Calculated properties

crystal & symmetry & system & functional & result \\
\hline
tetragonal Mn5N3 & I4/mmm, no. 139 & - & r2SCAN & maximum on-site magnetic moment 3.39 μ_B; Js 0.00 T; modulus of the electron spin polarization P(EF) 0.0 %; E(lowest non-FM order) − E(FM) -259.4 meV per magnetic atom \\
trigonal AuBi2I & P-3m1, no. 164 & - & r2SCAN & average volume per atom 33.8 Å3/atom \\
LuIr2 & Fd-3m & (100) surface, another cut & r2SCAN & surface energy σ 2.30 J m⁻² \\
rhombohedral Sr3Cr2Re2O12 & R3m, no. 160 & - & r2SCAN & maximum on-site magnetic moment 2.20 μ_B; Js 0.20 T; modulus of the electron spin polarization P(EF) 100 %; E(lowest non-FM order) − E(FM) 22.5 meV per magnetic atom \\
trigonal Pt2SiS6 & P-31m, no. 162 & - & HSE06+D3 & calculated Eg (direct) 1.65 eV; density 6.42 g/cm³; energy above the convex hull of competing phases -36 meV per atom \\
CaMnCoSi2 & P4/nmm & - & r2SCAN & density 4.38 g/cm³; energy above the convex hull of competing phases 22 meV per atom; cohesive energy 4.37 eV/atom; DOS at EF 0.37 per eV per atom \\
orthorhombic V3CAs & Cmcm, no. 63 & - & r2SCAN & density 6.65 g/cm³; cohesive energy 5.50 eV/atom; DOS at EF 0.66 per eV per atom \\
DyIrCuGe2 & P4/nmm & - & PBE & average volume per atom 17.9 Å3/atom \\
monoclinic SrTi2N2Br4 & P2_1/m, no. 11 & - & HSE06 & calculated Eg (direct) 1.48 eV \\
CoFe4AlO8 & C2/m & - & r2SCAN+U & maximum on-site magnetic moment 3.92 μ_B; Js 0.32 T; E(lowest non-FM order) − E(FM) -128 meV per magnetic atom \\
triclinic RbAlTe2O8 & P-1, no. 2 & - & r2SCAN & calculated Eg (direct) 2.57 eV \\
monoclinic ReN2 & P2_1/c, no. 14 & - & r2SCAN & average volume per atom 8.9 Å3/atom \\